Calculations on a C atom (in C4H10AlO; bonded to 2 H, C and Al) of the adsorbed product of the step O-AlEt2* + H2O2 → O-AlEt(OEt)* + H2O (earlier: AlEt3 monomer binds at O-H and loses Et as C2H6) on α-Al₂O₃ (0001) (hydroxylated, bridging OH: 15.3 nm⁻²) (surface coverage 0.73 nm⁻²) with r2SCAN ΔSCF on r2SCAN+rVV10 geometries (remark: its lab check passed, but had no case like this; the product may have lower forms) yield an EB(C 1s) (adsorbate-free surface E_vac = 0, calibrated to one experimental line) of 287.70 eV.
Calculations on a C atom (in C4H13N2Si; bonded to 3 H and N; one of 4 alike) of the adsorbed product of the step SiH(NMe2)3 → SiH(NMe2)2* + NMe2* on bare (100) face of TiN (surface coverage 0.86 nm⁻²) with r2SCAN ΔSCF on r2SCAN+rVV10 geometries (remark: its lab check passed, but had no case like this; the program warned about the relaxation's electronic state; the product may have lower forms; the hole is probably overscreened in this small cell; a charge-transfer final state, so the main line may lie higher) yield a BE(C 1s) relative to the Fermi edge with single-line experimental calibration of 286.86 eV.